Calculated properties

Task: estimate the DFT-r2SCAN result for an Au_In center in cubic indium(III) phosphide (F-43m) (global-minimum configuration found for each charge state).
Answer: isotropic principal value of the elastic dipole (positive if it expands the crystal) (charge -2, Fermi level at the valence band top) -2.9 eV

Task: estimate the PBEsol on HSE06 geometries result for Hg on Si's site in 4H-SiC (P63mc) (4H polytype, charge -1, spin 1/2, on the hexagonal site of Si, about C1 symmetry, nucleus: Si with 4 C at 1.85 to 1.89 Å, 1.85 Å from the atom with the most spin) (remark: rough, as it's sensitive to the k-mesh; the isotropic part lacks core polarization).
Answer: isotropic ²⁹Si hyperfine coupling a 15.6 MHz and axial ²⁹Si hyperfine coupling b (A∥ = a + 2b) -1.13 MHz

Task: estimate the PBEsol on HSE06 geometries result for a Mn_Ti center in tetragonal strontium titanium oxide (I4/mcm) (charge -1, spin 2, about C1 symmetry, nucleus: Ti with 6 O at 1.83 to 2.04 Å, 3.91 Å from the atom with the most spin) (remark: some of the distortion may be the host's own).
Answer: net spin on the atom (in its Voronoi cell) 0.036 electrons

Task: estimate the r²SCAN molecular dynamics result for the recoil ejection of F from the surface of initially clean Al(111) with 4.8 F atoms added per nm² (outermost F atom with 1 F-Al bond to the surface, recoil along the outward surface normal, 0.83 nm² cell, 0 K) (remark: this method missed its lab check on differences between elements' cohesive energies; from the kinematics of one elastic head-on hit from behind, so not a sputtering threshold).
Answer: minimum He ion energy to give the threshold recoil 13.9 eV, minimum Ne ion energy to give the threshold recoil 7.99 eV, minimum Ar ion energy to give the threshold recoil 9.13 eV, minimum Kr ion energy to give the threshold recoil 13.2 eV, minimum Xe ion energy to give the threshold recoil 18.1 eV and minimum electron energy to give the threshold recoil 65.0 keV

Q: What does rev-vdW-DF2 give for SnSSe on ZrSe2 with the Se plane at the interface (Se-Sn-S upward), midway between AbC AbC and AbC BcA stacking (stacking listed bottom to top, anions in uppercase, layers strained to a common in-plane lattice constant) (remark: not checked against measurements; sensitive to the choice of valence shells)?
A: The energy relative to AbC AbC stacking is 25.37 meV per unit cell and the interlayer spacing between the facing atomic planes is 3.133 Å.

Task: estimate the DFT-HSE06 result for Pd on Ge's site in α-quartz GeO2 (P3121).
Answer: distance from the Pd atom to its nearest neighbour, O (charge -2) 2.00 Å and displacement of the Pd atom from the lattice site (charge -2) 0.06 Å

Task: estimate the r²SCAN+rVV10 result for cubic zinc-blende Al0.67Sc0.33N with 8.33% of the cations substituted by Mg and 8.33% by Si (0 GPa, Al24Sc16Si4Mg4N48 quasirandom supercell, single configuration) (remark: not checked against measurements).
Answer: lattice constant a 4.538 Å

Q: What does r²SCAN on HSE06 geometries give for Cd on Ga's site next to a vacancy of N in wurtzite GaN (P63mc) (charge +1, spin 1/2, about Cs symmetry, nucleus: Cd with 3 N at 2.17 to 2.18 Å, part of the defect and with the most spin) (remark: this charge is never the stable one)?
A: The net spin on the atom (in its Voronoi cell) is 0.161 electrons.

Task: estimate the ωB97M-V//r²SCAN+rVV10 result for the reaction O-H* + O-Mn(iPr-amd)* → (O)2Mn* + HiPr-amd (later ligand exchange; following O-H* + Mn(iPr-amd)2 → O-Mn(iPr-amd)* + HiPr-amd; the grafted Mn is bonded to one O and one OH of the surface; iPr-amd = N,N'-diisopropylacetamidinato) on amorphous SiO2 surface bearing 4.1 OH groups per nm² (1.45 nm² slab cell) (remark: not checked against measurements; one patch of a glass that a learned potential made).
Answer: reaction energy (to the separated products, at the best site found) 1.05 eV

Task: estimate the DFT-r2SCAN result for a Rh_N center in tungsten mononitride (WN) (Pm-3m) (remark: not checked against measurements).
Answer: solution energy (against bulk Rh and N2) 3.75 eV

Q: What does TASK give for a Zn vacancy near the interface of amorphous HfO2 on amorphous InGaZn4O7 (2.2 Å into the amorphous InGaZn4O7 from interface 1) (remark: one site in one model; one charge is only metastable; the glass itself may hold the carrier; the defect moves or rebonds away from this site; includes a wider rearrangement of the stack; the same calculation in HSE06 missed its lab check)?
A: The transition level above valence band of amorphous InGaZn4O7 (+2/+1) is -0.23 eV.

Task: estimate the rev-vdW-DF2 result for Si(CH3)3 adsorbed on η2-CuAl(001) terminated by Al and Cu (axes b < c < a).
Answer: net Bader charge on the adsorbate -0.53 e, work function change on adsorption (one adsorbate per 1.23 nm²) 0.01 eV and highest harmonic wavenumber of the adsorbate 3006 cm-1

Task: estimate the r²SCAN on a learned potential's geometries result for an additional H atom in a-Ta75Si25 (mean of the model structures) (remark: a learned potential made the glass; too high, as those sites weren't relaxed in DFT).
Answer: median energy of its other sites above the most stable 0.45 eV

Task: estimate the DFT-HSE06 result for an Y_Hf-C_O pair in m-hafnium dioxide (charge +2, spin 1/2, on the O site with 3 Hf at a mean 2.08 Å, about C1 symmetry, nucleus: Y with 6 O at 2.14 to 2.29 Å and 1 C at 2.66 Å, part of the defect, 2.66 Å from the atom with the most spin) (remark: the isotropic part lacks core polarization).
Answer: isotropic ⁸⁹Y hyperfine coupling a 1.84 MHz and axial ⁸⁹Y hyperfine coupling b (A∥ = a + 2b) -0.22 MHz

Q: What does HSE06 on r²SCAN geometries give for an In atom (bonded to 6 O; 3.13 Å from the defect) at an O vacancy holding one H (charge -1; as H on metal; the missing O was bonded to 1 In and 3 Zn; nearest metals In at 1.5 Å, Zn at 1.8 Å, Zn at 1.9 Å, Zn at 2.2 Å and In at 3.3 Å) in a-InZnO (In:Zn = 1:3) (remark: such values missed their lab check, which had only other elements; a learned potential made the glass; it may ionize in a larger cell; metals trap two of the electrons, and in HSE06 such forms are almost never as stable as charge +1)?
A: The quadrupole coupling C_Q of ¹¹⁵In is 159 MHz.

Q: What does ωB97M-V/SMD//B3LYP-D4 with no outer waters give for Hf(C4H3O5)(OH)3²⁻ (aq) (distorted octahedral, singlet, ligand bound by 1 alcohol O and 2 carboxyl O; ligand, in any protonation state: L-malate)?
A: The HOMO energy is -9.241 eV, the LUMO energy (may be a diffuse state) is 0.893 eV, the continuum solvation energy is -785.8 kJ/mol and the dipole moment (about the center of mass) is 6.14 D.

Q: What does DFT-r2SCAN give for InSb (space group F-43m) doped with 9.0×10²⁰ cm⁻³ Ge occupying 6.25% of the Sb sublattice (neutral dopant repeated periodically, cell clamped at the dopant-free r2SCAN+rVV10 lattice, SO coupling ignored) (remark: the same calculation in HSE06 missed its lab check)?
A: The theoretical change in the band gap on doping (between the host-like band edges) is -0.060 eV.

Q: What does HSE06 on r²SCAN geometries give for an O atom (bonded to 1 Ga and 2 Zn; 2.90 Å from the defect) at interstitial H (charge -1; as a hydroxyl; nearest metals Ga at 2.5 Å, Zn at 2.5 Å, Zn at 2.5 Å, Zn at 2.6 Å and Ga at 2.7 Å) in a-GaZnO (Ga:Zn = 2:1) (remark: such values missed their lab check; a learned potential made the glass; metals trap two of the electrons; includes a lasting rearrangement of the glass)?
A: The quadrupole coupling C_Q of ¹⁷O is 4.17 MHz.

Task: estimate the rev-vdW-DF2 result for an ordered monolayer of the sulfonic acid C4H10O3S (R-SO3H → RSO3* + H*, R = butyl, H* on a surface anion) on clean monoclinic ZrO2(001) (remark: this kind of calculation missed its lab check; at one density or more, includes a rearrangement of the surface).
Answer: packing density with the lowest energy per molecule (out of 2.48 and 3.73) 2.48 molecules/nm²

Q: What does rev-vdW-DF2 give for the band of the antisymmetric C-H stretch of CH3 bonded to Si (6 modes per cell) at the reacting site after the step O-H* + SiMe3(NMe2) → O-SiMe3* + HNMe2 on hydroxylated bixbyite-type Y2O3(111) (3.1 bridging OH nm⁻²) (lateral cell size 1.9 nm²) (remark: the product may have lower forms)?
A: The mean length of the stretching bonds is 1.105 Å.

Task: estimate the HSE06//r²SCAN+rVV10 result for the removal of one surface atom as AsCl3(g) on initially bare GaAs(110), after adsorbing 2.2 HCl per nm² (1.35 nm² cell) (remark: not checked against measurements; an upper bound).
Answer: removal energy (at the easiest site found, with any ligands taken from the surface) 5.54 eV

Q: What does ωB97M-V//ωB97X-D3(BJ) give for the gas-phase reaction of Ru(cod)(CO)2 with CH3OH to give RuH(CH3O)(cod)(CO)2 (cod: 1,5-cyclooctadiene)?
A: The Eckart tunneling factor at the highest transition state (100 °C) is 4, the Eckart tunneling factor at the highest transition state (200 °C) is 2.2, the Eckart tunneling factor at the highest transition state (300 °C) is 1.7 and the Eckart tunneling factor at the highest transition state (400 °C) is 1.5.

Q: What does DD-r²SCAN give for a Va_Ga-Hf_In pair in IGZO (InGaZnO4) (P2/m) (ordered-cation cell, In site, coordination number 6 (O), d_avg = 2.19 Å, M = 1 μB (q = +1), M = 2 μB (q = 0), metastable at q = +1) (remark: may be a broken-symmetry spin state; one charge is never the lowest (negative U); the carrier's state changes on the way, so the curve is extrapolated; the carrier changes its orbital on the way; from an extrapolated curve; such barriers missed their lab check, and real ones can be far lower)?
A: The classical capture barrier from the configuration-coordinate curves (electron capture at charge +1) is 0.64 eV.

Q: What does PBEsol on rescaled r²SCAN geometries give for helium trapped by the nitrogen vacancy in zirconium mononitride (ZrN) (Fm-3m) (He adjacent to 3 Zr and 3 N, E_f(vacancy) included, reference states: He gas for the solute, pure N for the removed atom) (remark: not checked against measurements)?
A: The solution energy (without zero-point energy) is 6.40 eV and the solution energy (with zero-point energy from r2SCAN) is 6.50 eV.

Q: What does binary-encounter-Bethe (BEB) theory on Hartree-Fock orbitals with an ωB97M-V threshold give for gaseous Si(vinyl)Cl3 (name: trichloro(vinyl)silane) (remark: this method missed its lab check)?
A: The peak total electron-impact ionization cross section is 15.8 Å².

Q: What does r²SCAN+rVV10 on rescaled r²SCAN geometries give for an I_i center in AlIr (Pm-3m) (in 1 bar HI + 1 bar H2, provided no compound precipitates) (remark: not checked against measurements; the real crystal is probably full of vacancies, unlike this ideal one; the small cell strains the interstitial, raising its energy)?
A: The log10 of the solubility in I atoms per host atom (100 °C) is -199.1, the log10 of the solubility in I atoms per host atom (400 °C) is -112.6 and the log10 of the solubility in I atoms per host atom (800 °C) is -72.5.

Q: What does harmonic transition-state theory on rev-vdW-DF2 give for dissociation of adsorbed Ni(CH3N(CH3)CH2CHN(CH3)CH3) into Ni* and CH3N(CH3)CH2CHN(CH3)CH3* on Ni(111) (remark: this method missed its lab check on barriers)?
A: The log10 of the forward rate constant in s⁻¹ (200 °C) is 1.4, the log10 of the forward rate constant in s⁻¹ (300 °C) is 3.1, the log10 of the forward rate constant in s⁻¹ (400 °C) is 4.3 and the log10 of the backward rate constant in s⁻¹ (300 °C, per site at unit coverages) is 7.7.

Q: What does rev-vdW-DF2 give for AlH3F* + ZrF3* → ZrHF3* + AlH2F* on the Al-terminated D023 ZrAl3(110) surface?
A: The Al-H distance in the transition state (breaking bond) is 2.02 Å, the H-Zr distance in the transition state (forming bond) is 2.72 Å, the magnitude of the transition state's imaginary frequency (rigid slab) is 253 cm-1, the net Bader charge on the adsorbate in the transition state is -1.99 e and the zero-point correction to the forward barrier is -0.07 eV.

Q: What does DFT-r2SCAN give for a free-standing 2.45 nm thick (0001) film of Ta2N (P-3m1) (15 atomic layers, both faces Ta-terminated and cut 1.26 Å above the next N layer, 300 K, current along [11-20], by projection on atomic spheres)?
A: The share of the ballistic conductance (layer 7 from the top, Ta) is 9.3 % and the share of the ballistic conductance (layer 8 from the top, N) is 1.3 %.

Task: estimate the PBEsol on rescaled r²SCAN geometries result for a free-standing (111) nanofilm (thickness 0.87 nm) of titanium disilicide (TiSi2) (Fddd) (cell setting a shortest and c longest, 14 layers thick, Si termination top and bottom with the cut 0.28 Å above the next Si layer, ordered adsorbed F at 4.4 nm⁻² on the top side only, 300 K, current flowing along [1-10]) (remark: not checked against measurements).
Answer: ballistic conductance per width (Fermi level shifted by -0.2 eV) 3.57 G₀/nm, ballistic conductance per width (Fermi level shifted by -0.1 eV) 3.90 G₀/nm, ballistic conductance per width (Fermi level shifted by +0.1 eV) 3.62 G₀/nm and ballistic conductance per width (Fermi level shifted by +0.2 eV) 2.86 G₀/nm

Task: estimate the HISS result for a regular Si-O bond near the interface of amorphous Y2O3 on amorphous SiO2 (0.7 Å into the amorphous SiO2 from interface 1, total charge 0, reaction: among the atoms of Si-O + a free H atom, a step that breaks Y-O, Y-O and Si-O and forms Y-O, Y-O, Y-O and O-H) (remark: one path at one site in one model; an end point may not be fully relaxed; may include a change elsewhere in the stack; not checked against measurements).
Answer: reaction energy (final less initial state) -0.58 eV

Task: estimate the r²SCAN+rVV10 result for the band of the bend of GeH bonded to three Si (2 modes per cell) at the reacting site before the step Cl* + H* → HCl(g) (at an adatom and the nearest rest atom (Si-Cl and Ge-H)) on otherwise clean Si(111)-2×2 with adatoms (lateral cell size 1.5 nm²).
Answer: harmonic wavenumber (intensity-weighted mean) 580 cm-1 and harmonic wavenumber with D in place of H 413 cm-1